First-principles data

Compound & Case & Theory & Remark & Result \\
\hline
TiF₃* → TiF₂* + F* on the Si-terminated C54-TiSi₂(111) surface & - & harmonic transition-state theory on optB88-vdW//rev-vdW-DF2 & the same calculation in rev-vdW-DF2 missed its lab check on barriers; the saddle has no imaginary mode on a rigid slab & log10 of the forward rate constant in s⁻¹ at 200 °C 5.8; log10 of the forward rate constant in s⁻¹ at 300 °C 7.0; log10 of the forward rate constant in s⁻¹ at 400 °C 7.8; log10 of the reverse rate constant in s⁻¹ at 300 °C, per site at unit coverages 10.0 \\
COOH* dissociation to CO₂* + H* at the (111) surface of nickel & - & harmonic transition-state theory on optB88-vdW//rev-vdW-DF2 & the same calculation in rev-vdW-DF2 missed its lab check on barriers & log10 of the forward rate constant in s⁻¹ at 200 °C 5.2; log10 of the forward rate constant in s⁻¹ at 300 °C 6.6; log10 of the forward rate constant in s⁻¹ at 400 °C 7.7; log10 of the reverse rate constant in s⁻¹ at 300 °C, per site at unit coverages 2.1 \\
surface reaction TiCl(ads) + H(ads) → Ti(ads) + HCl(ads) on TiN(100), N/Ti-terminated & - & harmonic transition-state theory on r2SCAN+rVV10//rev-vdW-DF2 & the same calculation in rev-vdW-DF2 missed its lab check on barriers; the saddle is only one stage's, and another may be higher; freeing the products takes more than this barrier; DFT didn't follow the whole path; a reactant or product has no intact minimum & log10 of the forward reaction rate per site in s⁻¹ at unit coverages and 200 °C -10.1; log10 of the forward reaction rate per site in s⁻¹ at unit coverages and 300 °C -5.9; log10 of the forward reaction rate per site in s⁻¹ at unit coverages and 400 °C -2.9 \\
chd ligand loss on Ru(101̄1) (RuO(chd)* → RuO* + chd*) & chd: 1,3-cyclohexadiene & harmonic transition-state theory on r2SCAN+rVV10//rev-vdW-DF2 & the same calculation in rev-vdW-DF2 missed its lab check on barriers; the path may rise further; only an estimate, as no saddle converged & log10 of the forward rate constant in s⁻¹ at 200 °C 0.2; log10 of the forward rate constant in s⁻¹ at 300 °C 2.5; log10 of the forward rate constant in s⁻¹ at 400 °C 4.0; log10 of the reverse rate constant in s⁻¹ at 300 °C, per site at unit coverages 0.8 \\
AlF₃* dissociation to AlF₂* + F* at the (111) surface of molybdenum & - & harmonic transition-state theory on optB88-vdW//rev-vdW-DF2 & the same calculation in rev-vdW-DF2 missed its lab check on barriers & log10 of the forward rate constant in s⁻¹ at 200 °C 3.8; log10 of the forward rate constant in s⁻¹ at 300 °C 5.4; log10 of the forward rate constant in s⁻¹ at 400 °C 6.6; log10 of the reverse rate constant in s⁻¹ at 300 °C, per site at unit coverages 9.8; reactive sticking coefficient at 300 °C (log10) 0.0 \\
SiH₃I* dissociation to SiH₂I* + H* at the (111) surface of copper & - & harmonic transition-state theory on r2SCAN+rVV10//rev-vdW-DF2 & the same calculation in rev-vdW-DF2 missed its lab check on barriers & log10 of the forward rate constant in s⁻¹ at 200 °C 13.0; log10 of the forward rate constant in s⁻¹ at 300 °C 13.1; log10 of the forward rate constant in s⁻¹ at 400 °C 13.1; log10 of the reverse rate constant in s⁻¹ at 300 °C, per site at unit coverages 6.3; reactive sticking coefficient at 300 °C (log10) 0.0 \\
HCO(a) → CO(a) + H(a) on the Si-terminated (101̄2) face of NbSi₂ & - & harmonic transition-state theory on RPBE//rev-vdW-DF2 & the surface itself rearranges & log10 of the forward rate constant in s⁻¹ at 200 °C 2.7; log10 of the forward rate constant in s⁻¹ at 300 °C 4.6; log10 of the forward rate constant in s⁻¹ at 400 °C 5.9; log10 of the reverse rate constant in s⁻¹ at 300 °C, per site at unit coverages -2.3 \\
reaction Ni(Me-amd)2* → Ni(CH3NC(CH3)NCH2)(Me-amd)* + H* on Al/Ni-terminated NiAl(110) & Me-amd: N,N'-dimethylacetamidinate & harmonic transition-state theory on optB88-vdW//rev-vdW-DF2 & the same calculation in rev-vdW-DF2 missed its lab check on barriers & log10 of the forward rate constant in s⁻¹ at 200 °C 0.3; log10 of the forward rate constant in s⁻¹ at 300 °C 2.3; log10 of the forward rate constant in s⁻¹ at 400 °C 3.8; log10 of the reverse rate constant in s⁻¹ at 300 °C, per site at unit coverages 6.4; reactive sticking coefficient at 300 °C (log10) 0.0 \\